Formula & Symmetry & Case & Method & Remark & Result \\
\hline
MnGe$_2$ & I4/mmm & - & PBEsol & - & elastic constant C$_{12}$ 122.2 GPa; elastic constant C$_{13}$ 96.27 GPa; elastic constant C$_{33}$ 246.4 GPa; elastic constant C$_{44}$ 109.1 GPa; maximum atom-resolved spin moment 1.159 μB; ν (Hill average) 0.247 \\
Y3ZnGa2 & I4/mmm & -3% biaxial strain in the (001) plane & vdW-DF-cx & - & electronic DOS in a window of about ±0.4 eV centered on the Fermi energy 0.609 states/eV per atom \\
Ge$_4$SeTe$_3$ & Pmc2$_1$ & - & LDA & - & hole conductivity effective mass (directional harmonic mean) 0.110 m0 \\
Zr$_3$NbAl$_2$C$_2$ & P3m1 & - & PBEsol & - & average volume per atom 16.2 Å^3/atom \\
CoPd$_2$Ni$_9$ & P4/mmm & - & PBEsol & - & a 3.550 Å; unit-cell edge length c 10.61 Å; volumetric mass density 9.936 g/cm3; mean nearest-neighbor separation 2.472 Å \\
RbCaRhF$_6$ & F$\bar{4}$3m & - & RPA@r²SCAN & - & ΔE$_f$ -2.64 eV/atom \\
B$_2$Br$_3$I$_3$ & Pm & at 4 GPa & r²SCAN+D3(BJ) & - & average volume per atom 27.5 Å^3/atom \\
KRbCd$_2$Ir$_2$Cl$_{12}$ & C2 & +1% uniaxial strain along [100] & r2SCAN & - & calculated bandgap 2.57 eV \\
TaWNiAl5 & Pmm2 & - & PBEsol & without LO-TO splitting & ω$_{max}$(Γ) 403 cm-1 \\
RbScGaF$_7$ & Imma & - & HSE06 & - & strong optical absorption onset E$_{onset}$ at 10 μm⁻¹ 8.401 eV; 589 nm reflectivity 3.766 %; index of refraction n for 589 nm light 1.482; k at 589 nm 0.000; index of refraction n for 193 nm light 1.593; k at 193 nm 0.000 \\
Zr3PdNiCuAl3 & P-6 & - & EAM (force field) & doubtful: it relaxed to a cell whose proportions differ from the given one's by over 8% & bulk modulus B 118 GPa \\
Mg$_4$TaNbO$_9$ & P3c1 & - & PBEsol & - & average volume per atom 10.7 Å^3/atom \\